Calculated properties

bare Ru(0001), I atom (bonded to 3 Ru of the surface) of reacted EtI (split into C2H5 (on Ru) and I (on Ru)), coverage 0.99 per nm² by r2SCAN ΔSCF on r2SCAN+rVV10 geometries (remark: not checked against measurements; other products may be lower) → core-level I 3d5/2 binding-energy shift (relative to I bonded to C in gaseous EtI, after adding the adsorbate-free surface's work function) -1.31 eV, initial-state part of the I 3d5/2 shift (relative to I bonded to C in gaseous EtI, after adding the adsorbate-free surface's work function) 1.94 eV, final-state (screening) part of the I 3d5/2 shift (relative to I bonded to C in gaseous EtI, after adding the adsorbate-free surface's work function) -3.25 eV
Ni substituting for Si at the (112)[1-10] symmetric tilt grain boundary in C11b MoSi2, 1.22 solute atoms per nm² by DFT (PBEsol) (remark: not checked against measurements) → segregation energy from the same sort of site in bulk MoSi2 (negative if bound) (most stable site) -1.15 eV
the reaction TaF5* + AlH3* → AlH3F* + TaF4* on Al-terminated Al3Ta(110) by RPBE//rev-vdW-DF2 (remark: this method puts whole depositions too far uphill) → reaction energy (each species adsorbed separately) -0.23 eV
HfSiO₄ (space group I4₁/amd), oxygen divacancy (V_O–V_O), charge -3, spin 1/2, about C1 symmetry, nucleus: O with 1 Si at 1.63 Å and 2 Hf at 2.11 to 2.19 Å, 2.19 Å from the atom with the most spin by r2SCAN on HSE06 geometries → quadrupole coupling eQVzz/h of ¹⁷O -3.62 MHz, net spin on the atom (in its Voronoi cell) 0.049 electrons
ZnGaInO₄ (space group P2/m), Al–vacancy complex (Al_Ga–V_Zn), Ga and Zn ordered in rows, charge -1, spin 1/2, about C1 symmetry, nucleus: In with 6 O at 2.10 to 2.26 Å, 4.64 Å from the atom with the most spin by hybrid DFT (HSE06) (remark: this charge is never the stable one) → quadrupole coupling eQVzz/h of ¹¹⁵In 219 MHz, field-gradient asymmetry η 0.73, net spin on the atom (in its Voronoi cell) 0.000 electrons, net s spin on the atom (in its PAW sphere) -0.001 electrons
polar orthorhombic (Pca21) HfO2 with Si on 6.25% of the cation sites, (111) film at -1% biaxial strain, one quasi-random Hf30Si2O64 cell, single domain, axis 1 the long one and 3 along the polarization as counted from fluorite by DFT (PBEsol) (remark: not checked against measurements) → elastic constant C44 80 GPa, elastic constant C55 61 GPa, elastic constant C66 95 GPa
B-Ta₂O₅, Si at an interstitial site, using elemental reference phases for the atomic chemical potentials by hybrid DFT (HSE06) (remark: a lower state may be missing; not checked against measurements) → formation energy with Fermi level in mid gap -4.83 eV, most stable charge with Fermi level in mid gap 4 e, formation energy with Fermi level at valence band top (charge +4) -14.35 eV, formation energy with Fermi level at valence band top (charge +3) -10.37 eV
surface-fluorinated α-Al₂O₃(0001), 10.2 F nm⁻², reaction Al* + F* + Sn(acac)2(g) → Al(acac)* + SnF(acac)(g) at a top Al atom (originally bonded to 3 F and 3 O), on a reconstructed surface, cell area 1.37 nm² by ωB97M-V//r2SCAN+rVV10 (remark: not checked against measurements; the starting site has a lower form; the surface has many rebuilt forms, and lower ones may exist) → reaction energy of the ligand's uptake -1.92 eV
Si-H scission by NH₃ (aq., Si(SiH₃)₃-H cluster for Si), with 3 extra explicit water molecules and 1 M etchant, via a direct route with no adduct, other than the lowest route identified by PBE0-D3(BJ)/SMD//B3LYP-D4 (remark: this method missed its lab check) → Gibbs energy barrier at 25 °C (largest rise from the reactants or any minimum reached first) 158.3 kJ/mol
Rh substitutional at the W site of freestanding single-layer 2H-WS₂ by dielectric-dependent range-separated hybrid r2SCAN → most stable charge with Fermi level in mid gap 0.00 e, highest stable charge 1 e, lowest stable charge -1 e
planar-constrained hexagonal h-GaN with 12.5% of the cations replaced by Zn and 4.17% by Mo, fully relaxed, single Ga₄₀Zn₆Mo₂N₄₈ SQS by r2SCAN+rVV10 → effective coordination number of Ga 3.6, mean bond length of Ga 1.942 Å, effective coordination number of Zn 3.5, mean bond length of Zn 2.001 Å, effective coordination number of Mo 3.6, mean bond length of Mo 1.875 Å
K–Xe pair (neutral atoms, isolated), energies in the center-of-mass system, collision at zero impact parameter, lowest state found by scalar-relativistic CCSD(T) (remark: not checked against measurements) → distance of closest approach (at 1 eV) 2.710 Å, distance of closest approach (at 3 eV) 2.361 Å, distance of closest approach (at 10 eV) 1.967 Å, distance of closest approach (at 30 eV) 1.590 Å, distance of closest approach (at 100 eV) 1.197 Å, distance of closest approach (at 300 eV) 0.882 Å